DD-PBE0 on HSE06 geometries run on hafnium dioxide (HfO2) (Pca21, orthorhombic), titanium replacing hafnium (Ti_{Hf}), charge +2, spin 1, about C1 symmetry, nucleus: Ti with 7 O at 1.91 to 2.25 Å, part of the defect, 2.25 Å from the atom with the most spin (remark: a lower, rearranged state exists; the electron may be partly the host's own) finished: site spin magnetisation (Voronoi-cell integration) = -0.055 electrons
r2SCAN on HSE06 geometries run on 4H-SiC (P63mc), Ge on Si's site next to vanadium (V, which isn't a vacancy) on Si's site, 4H polytype, charge 0, spin 1/2, on the hexagonal site of Si and the quasi-cubic site of Si, about Cs symmetry, nucleus: Si with 4 C at 1.86 to 1.90 Å, 3.15 Å from the atom with the most spin, mean of 2 alike finished: site spin magnetisation (Voronoi-cell integration) = 0.009 electrons
hybrid DFT (HSE06) run on zinc blende gallium monoarsenide (F-43m, cubic), vacant arsenic site next to beryllium replacing gallium (Va_{As}–Be_{Ga}), charge -1, spin 1/2, about Cs symmetry, nucleus: Ga with 4 As at 2.45 to 2.46 Å, 4.13 Å from the atom with the most spin, mean of 2 alike (remark: this charge is never the stable one) finished: site spin magnetisation (Voronoi-cell integration) = 0.028 electrons, site-projected net spin of s character (PAW sphere) = 0.010 electrons, integrated p spin density inside the atomic PAW sphere = 0.012 electrons, d contribution to the site's PAW-sphere spin magnetisation = 0.003 electrons
r2SCAN on HSE06 geometries run on hafnon (hafnium(IV) silicate), vacant oxygen site next to fluorine replacing oxygen (Va_{O}–F_{O}), charge 0, spin 1/2, about Cs symmetry, nucleus: Hf with 1 F at 2.06 Å and 7 O at 2.07 to 2.29 Å, 4.36 Å from the atom with the most spin (remark: this charge is never the stable one) finished: site spin magnetisation (Voronoi-cell integration) = 0.006 electrons
r2SCAN on HSE06 geometries run on m-zirconium oxide, cobalt replacing zirconium (Co_{Zr}), charge -1, spin 2, about C1 symmetry, nucleus: Co with 5 O at 1.89 to 2.30 Å, part of the defect and with the most spin finished: site spin magnetisation (Voronoi-cell integration) = 3.072 electrons
PBEsol on HSE06 geometries run on HfZrO4 (Pc), F on O's site next to W on Hf's site, polar orthorhombic phase, Hf and Zr in alternate (001) planes, charge 0, spin 3/2, on the O site with 2 Hf and 1 Zr at a mean 2.11 Å, about C1 symmetry, nucleus: Zr with 7 O at 2.04 to 2.25 Å, 3.35 Å from the atom with the most spin finished: site spin magnetisation (Voronoi-cell integration) = 0.017 electrons
DD-PBE0 on HSE06 geometries run on rutile tin(IV) oxide, nitrogen replacing oxygen next to gallium replacing tin (N_{O}–Ga_{Sn}), charge -1, spin 1/2, about C2v symmetry, nucleus: Ga with 5 O at 1.98 to 2.04 Å and 1 N at 2.03 Å, part of the defect, 2.03 Å from the atom with the most spin finished: site spin magnetisation (Voronoi-cell integration) = -0.006 electrons
DD-PBE0 on HSE06 geometries run on diamond cubic elemental silicon, chromium at an interstitial site next to gold at a substitutional site (Cr_{i}–Au_{Si}), charge 0, spin 3/2, about C3v symmetry, nucleus: Si with 4 Si at 2.36 Å, 6.07 Å from the atom with the most spin, mean of 6 alike (remark: may be spin-contaminated; sensitive to the k-mesh) finished: site spin magnetisation (Voronoi-cell integration) = -0.020 electrons
DD-PBE0 on HSE06 geometries run on diamond-cubic germanium, vacancy next to bismuth at a substitutional site (Va_{Ge}–Bi_{Ge}), at the measured lattice, charge 0, spin 1/2, about Cs symmetry, nucleus: Ge with 4 Ge at 2.45 to 2.48 Å, 4.2 Å from the atom with the most spin, mean of 2 alike (remark: probably depends on the cell's size; sensitive to the k-mesh) finished: site spin magnetisation (Voronoi-cell integration) = 0.019 electrons
r2SCAN on HSE06 geometries run on ZB indium monophosphide, hydrogen at an interstitial site next to oxygen replacing phosphorus (H_{i}–O_{P}), charge +1, spin 1/2, about C3v symmetry, nucleus: P with 4 In at 2.54 to 2.56 Å, 3.98 Å from the atom with the most spin, mean of 3 alike (remark: this charge is never the stable one) finished: site spin magnetisation (Voronoi-cell integration) = 0.059 electrons
r2SCAN on HSE06 geometries run on zinc blende Si0.5Ge0.5, chromium replacing silicon (Cr_{Si}), an ordered alloy, charge -1, spin 3/2, about C3v symmetry, nucleus: Si with 4 Ge at 2.40 Å, 7.85 Å from the atom with the most spin, mean of 6 alike (remark: may be spin-contaminated) finished: site spin magnetisation (Voronoi-cell integration) = -0.008 electrons
hybrid DFT (HSE06) run on C-type yttrium(III) oxide, hydrogen at an interstitial site next to fluorine replacing oxygen (H_{i}–F_{O}), charge -1, spin 1/2, about C1 symmetry, nucleus: Y with 6 O at 2.25 to 2.38 Å, 3.75 Å from the atom with the most spin finished: site spin magnetisation (Voronoi-cell integration) = 0.127 electrons, site-projected net spin of s character (PAW sphere) = 0.005 electrons, integrated p spin density inside the atomic PAW sphere = 0.020 electrons, d contribution to the site's PAW-sphere spin magnetisation = 0.059 electrons, f-electron spin density integrated over the atomic PAW sphere = 0.004 electrons
hybrid DFT (HSE06) run on hexagonal lanthanum(III) oxide (P-3m1, trigonal), germanium replacing lanthanum next to aluminum replacing lanthanum (Ge_{La}–Al_{La}), charge 0, spin 1/2, about C1 symmetry, nucleus: La with 7 O at 2.34 to 2.76 Å, 3.8 Å from the atom with the most spin, mean of 2 alike (remark: this charge is never the stable one) finished: site spin magnetisation (Voronoi-cell integration) = 0.005 electrons, integrated p spin density inside the atomic PAW sphere = 0.001 electrons, d contribution to the site's PAW-sphere spin magnetisation = 0.003 electrons, f-electron spin density integrated over the atomic PAW sphere = 0.001 electrons